Simulation summary

(101)-oriented α-cristobalite SiO2 with 4.9 single surface silanol groups per square nanometer, etch step (*O)SiF3 + HCl(g) + H2O(g) → *OH + H2O(g) + SiClF3(g) (HCl breaking the last Si-O back bond, with H2O as the proton's relay; once the site has reacted with 2 HF), 1.63 nm² supercell / RPBE//r2SCAN+rVV10 (remark: r2SCAN+rVV10 missed its lab check on barriers; a higher saddle may lie on the way; a proton is already shared or passed in the adsorbed state; the saddle covers only a later part of the step; the saddle may be that of another motion) / activation barrier (from the adsorbed state) 1.40 eV / overall barrier (largest rise from any state to a later one, desorption included) 1.40 eV
Ge(111) with a monolayer of H (one on each outermost Ge atom), etch step (*Ge)3Ge(OH) + H2O(g) + NH3(g) → (*Ge)2Ge(OH)2 + *GeH + NH3(g) (H2O breaking the Ge-Ge back bond, with NH3 as the proton's relay), 1.25 nm² supercell / r2SCAN+rVV10 (remark: this method missed its lab check on barriers) / activation barrier (from the adsorbed state) 2.44 eV / transition-state energy (relative to the separated reactants) 1.52 eV / reverse barrier (from the adsorbed products) 1.07 eV
β-Si3N4(0001) with respective NH2 and NH surface densities of 6.0 and 6.0 nm⁻², reaction N-H* + Al(NMe2)3 → N-Al(NMe2)2* + HNMe2 (first ligand exchange), 1.50 nm² surface cell / rev-vdW-DF2//r2SCAN+rVV10 (remark: r2SCAN+rVV10 missed its lab check on barriers) / activation barrier (from the adsorbed state) 0.53 eV / transition-state energy (relative to the separated reactants) -0.69 eV / reverse barrier (from the adsorbed products) 1.02 eV
H-terminated Si(100)-(2×1) with one H per dimer atom, reaction Si-H* + Zr(NEtMe)4 → Si-Zr(NEtMe)3* + HNEtMe (ligand exchange on a hydrogen-ended surface), 1.18 nm² surface cell / HSE06-D3(BJ)//r2SCAN+rVV10 with a ωB97M-V cluster correction (remark: not checked against measurements; crowded by its periodic images; the saddle covers only part of the step) / activation barrier (from the adsorbed state) 0.73 eV / transition-state energy (relative to the separated reactants) -0.21 eV / reverse barrier (from the adsorbed products) 0.56 eV